Calculated properties

We ran HSE06 on Sc substituting for Pt in orthorhombic PtSi (space group Pnma) (1 in 16) and found that its substitution energy is 0.9 eV.

When Se substituting for Cl (site 2 of 2) in KLaIn2Cl6 (space group R3) (1 in 18) is calculated with PBEsol, the substitution energy is 2.1 eV.

We ran vdW-DF2 on a Sn_Sb center in PoSbI (space group No. 12) (1/12 substitution) (remark: doubtful: it includes the strain energy of another functional's geometry) and found that its substitution energy is 0.0 eV.

We ran MACE-MPA-0 (machine-learned potential) on an As_Au center in CrMn2AuN (space group No. 3) (1/6 substitution) (remark: doubtful) and found that its substitution energy is 0.2 eV.

When Ti substituting for Hf in HfZrZn4 (space group F-43m) (1 in 4) is calculated with r2SCAN (remark: doubtful), the substitution energy is -1.1 eV.

When a Sb_As center in GeAs2Te4 (space group No. 166) (1/8 substitution) is calculated with rSCAN (remark: doubtful: it includes the strain energy of another functional's geometry), the substitution energy is -0.3 eV.

We ran HSE06 on Cu substituting for Te (site 3 of 3) in alpha-As2Te3 (space group C2/m) (1 in 18) (remark: doubtful: it includes the strain energy of another functional's geometry) and found that its substitution energy is 1.5 eV.

When a Ga_Al center in TiCu6Al (space group No. 25) (1/4 substitution) is calculated with SG4 (remark: doubtful: it includes the strain energy of another functional's geometry), the substitution energy is 0.4 eV.

We ran r²SCAN+SOC on a Ti_W center (next to 6 V and 2 W) in V3W5 (space group No. 229) (1/20 substitution) and found that its substitution energy is 0.3 eV.

We ran HSE06 on a Hf_Ti center in Ti2Si3C5 (space group No. 119) (1/10 substitution) (remark: doubtful: the cell isn't fully relaxed) and found that its substitution energy is 0.4 eV.

When a S_N center (next to 3 Mo and 3 V) in V3Mo5N8 (space group No. 164) (1/16 substitution) is calculated with r2SCAN, the substitution energy is 1.3 eV.

We ran rVV10 on a Ni_Si center in SiTe (space group No. 166) (1/14 substitution) and found that its substitution energy is 0.0 eV.

We ran PET-OMat-S (machine-learned potential) on a P_C center in Mn2ZnC (space group No. 166) (1/7 substitution) and found that its substitution energy is 0.6 eV.

We ran r2SCAN on B substituting for Si in In2Si2O7 (space group C2/m) (1 in 8) and found that its substitution energy is 4.3 eV.

We ran HSE06 on Ga substituting for Sn in Sr2SnO4 (space group Cmce) (1 in 4) and found that its substitution energy is 2.0 eV.

We ran AM05 on a W_Ti center in tetragonal SrTiO3 (1/8 substitution) (remark: doubtful: it includes the strain energy of another functional's geometry) and found that its substitution energy is 3.5 eV.